DFT results

La<sub>6</sub>MnZnN<sub>2</sub> (I4/mmm) by MACE-MPA-0 (machine-learned potential) -> elastic Debye temperature θ<sub>D</sub> 217.4 K
MoRh<sub>2</sub>Zn (P4/mmm) by DFT (PBEsol) -> elastic Debye temperature θ<sub>D</sub> 449.6 K
ordered LiTaSe<sub>0.5</sub>S<sub>1.5</sub> (P3m1) by DFT (PBEsol) -> elastic Debye temperature θ<sub>D</sub> 383.1 K
RhNiMg2 (P4/mmm) by DFT (PBEsol) -> elastic Debye temperature θ<sub>D</sub> 430.2 K
Ag<sub>2</sub>AuTlTiSe<sub>4</sub> (P-42m) by HSE12 -> elastic Debye temperature θ<sub>D</sub> 101.0 K
Na<sub>2</sub>CdSiSeTe<sub>3</sub> (Cm) by DFT (PBEsol) -> elastic Debye temperature θ<sub>D</sub> 140.3 K
Ti<sub>2</sub>Pt (I4/mmm) by DFT-LDA -> elastic Debye temperature θ<sub>D</sub> 366.8 K
Zn<sub>4</sub>Mg<sub>2</sub>Se<sub>4</sub>TeS (Cm) by DFT (PBEsol) -> elastic Debye temperature θ<sub>D</sub> 251.2 K
Ni4ZnCuAl2 (Cmmm) by r2SCAN meta-GGA -> elastic Debye temperature θ<sub>D</sub> 477.9 K
ordered Sn<sub>0.2</sub>Ge<sub>0.8</sub>Se<sub>0.4</sub>Te<sub>0.6</sub> (Cm) by DFT (PBEsol) -> elastic Debye temperature θ<sub>D</sub> 242.3 K
strontium aluminate (SrAl<sub>2</sub>O<sub>4</sub>) (P2<sub>1</sub>/m) by DFT (PBEsol) -> elastic Debye temperature θ<sub>D</sub> 648.8 K
ordered Ta<sub>0.5</sub>Nb<sub>0.5</sub>C (Pmmn) by r2SCAN meta-GGA -> elastic Debye temperature θ<sub>D</sub> 680.8 K
Hf<sub>4</sub>CN<sub>3</sub> (Pmmm) by r2SCAN meta-GGA -> elastic Debye temperature θ<sub>D</sub> 536.6 K
YCuSnS3 (Ama2) by r2SCAN meta-GGA -> elastic Debye temperature θ<sub>D</sub> 263.8 K
MgTi<sub>2</sub>Ir (Fm-3m) by DFT (PBEsol) -> elastic Debye temperature θ<sub>D</sub> 307.4 K
MgCd3STe3 (Pm) by PET-MAD-S 1.6+D3(BJ) (machine-learned potential) -> elastic Debye temperature θ<sub>D</sub> 173.6 K